Simulation summary

Within r2SCAN on r2SCAN+rVV10 geometries, a surface O atom (bonded to Si, and to Si of the adsorbate; level with the adsorbate-free surface's top heavy atom) beside the adsorbed product of the step O-H* + SiH(NMe2)3 → O-SiH(NMe2)2* + HNMe2 on silanol-terminated SiO₂ (α-cristobalite, (101) face) with 4.9 single ≡Si–OH sites per nm² (surface concentration Γ = 0.61 nm⁻²) (remark: the product may have lower forms) is found to have a Q_Bader of O (ground state) of -1.63 e and an O Bader charge (core-hole state, incl. hole charge) of -0.91 e.
An O atom (neighbours Ga at 1.85 Å (which has 4 O), Zn at 2.05 Å (4 O), Zn at 2.13 Å (5 O), In at 2.15 Å (5 O); 3.01 Å from the defect) at an O vacancy (charge 0; the missing O was bonded to 1 In, 1 Ga and 1 Zn; nearest metals Ga at 1.8 Å, In at 2.1 Å, Zn at 2.4 Å, Ga at 2.8 Å and Ga at 3.2 Å) in amorphous form of InGaZnO₄ was studied in r2SCAN with a full core hole (remark: such values missed their lab check; a learned potential made the glass; it may ionize in a larger cell), where its O K-edge XAS onset shift vs. the same atom in the defect-free structure equals -0.04 eV and its defect-induced shift of the same atom's O K-edge absorption centroid equals 0.00 eV.
The etch step (*N)3Si(NH2) + HF(g) → (*N)2SiF(NH2) + *NH (HF breaking the Si-N back bond, with a neighbouring group of the surface as the proton's relay) on β-Si3N4(10-10) with 4.5 NH2 and 4.5 NH per nm² (1.32 nm² cell) was studied in r2SCAN+rVV10 (remark: not checked against measurements), where its E_ads of the reactant (negative if bound) equals -0.90 eV, its energy change on forming the product from the separated reactants equals -0.49 eV and its product energy relative to the separated reactants at the best site found equals -0.85 eV.
a freestanding ZrO₂ membrane with (011) faces and 10 cation layers, derived from the polar oIII polymorph (Pca2_1) (bulk P ∥ c, clean slab, +/− faces set by P as cut) was studied in r2SCAN+rVV10 (remark: this method missed its lab check; the film left that phase as it relaxed, and what it became depends on the search), where its percentage change from bulk in the separation of cation layers 7 and 8 (labelled from the positively polarised face) equals -27.7 %, its percentage change from bulk in the separation of cation layers 8 and 9 (labelled from the positively polarised face) equals 39.5 % and its percentage change from bulk in the separation of cation layers 9 and 10 (labelled from the positively polarised face) equals -36.7 %.
Ti on Hf's site next to a vacancy of O in monoclinic HfO2 (P21/c) (charge +1, spin 1/2, on the O site with 3 Hf at a mean 2.08 Å, about C1 symmetry, nucleus: O with 1 Ti at 2.02 Å and 3 Hf at 2.14 to 2.23 Å, 2.02 Å from the atom with the most spin) was studied in DFT-HSE06, where its isotropic ¹⁷O hyperfine constant A_iso equals -0.83 MHz, its A_dip(¹⁷O) (A∥ = A_iso + 2A_dip) equals -2.89 MHz, its ¹⁷O quadrupolar coupling constant CQ equals -0.71 MHz, its EFG asymmetry parameter η equals 0.61, its Voronoi spin population of the atom equals 0.017 electrons and its p-projected spin magnetization within the atom's PAW sphere equals 0.004 electrons.
The reaction H(surface) + 1/2 I2(g) → I(surface) + 1/2 H2(g) on Si(100)-(2×1), with one H on each dimer atom, after replacing 6.8 H per nm² by I (1.18 nm² cell) was studied in RPBE//r2SCAN+rVV10 (remark: r2SCAN+rVV10 missed its lab check on metals), where its mean energy change of the reaction on going from zero to this coverage equals -0.41 eV.
Within rev-vdW-DF2, Me-amd-covered Ru(0001) (1.02 nm² cell, Me-amd: N,N'-dimethylacetamidinate) (remark: not checked against measurements) is found to have an E_f/adsorbate (mean) at 1.0 per nm², gas references CH₄, NH₃ and H₂ of 2.53 eV, an E_f/adsorbate (mean) at 2.0 per nm², gas references CH₄, NH₃ and H₂ of 2.69 eV, an E_f/adsorbate (mean) at 2.9 per nm², gas references CH₄, NH₃ and H₂ of 2.82 eV and an E_f/adsorbate (mean) at 3.9 per nm², gas references CH₄, NH₃ and H₂ of 3.04 eV.
Within transition-state theory on optB88-vdW//r2SCAN+rVV10, bis(acetylacetonato)dioxomolybdenum adsorbed on a full inhibitor layer of (dimethylamino)trimethylsilane (bound by SiMe3(NMe2) → SiC5H14N* + ½ H2; 2.0 per nm²), less one molecule per cell, on bare Mo(110) (1.54 nm² cell) (remark: not checked against measurements; its electronic state is in doubt; with estimated vibrations) is found to have an Arrhenius E_des for intact molecular desorption at 250 °C of 5.32 eV, a base-10 logarithm of the rate constant for desorption of the intact molecule in s⁻¹ at 150 °C of -41.2, a base-10 logarithm of the rate constant for desorption of the intact molecule in s⁻¹ at 250 °C of -29.0 and a base-10 logarithm of the rate constant for desorption of the intact molecule in s⁻¹ at 350 °C of -20.8.
A Zn atom (bonded to 4 O; 3.19 Å from the defect) at an O vacancy holding two H (charge +2; as one H on metal and a hydroxyl; the missing O was bonded to 1 In and 3 Zn; nearest metals Zn at 1.9 Å, Zn at 1.9 Å, In at 2.4 Å, Zn at 2.5 Å and Zn at 3.0 Å) in amorphous In-Zn oxide (In:Zn = 1:3) was studied in DFT-r2SCAN (remark: not checked against measurements; a learned potential made the glass; without the cell's charged background, about 0.2 eV higher per unit of positive charge; with the core hole its sign may differ), where its initial-state zinc 1s core-electron binding energy minus its mean value in the film without defects equals 0.26 eV and its initial-state ΔBE(Zn 1s) vs. the same atom without the defect equals 0.37 eV.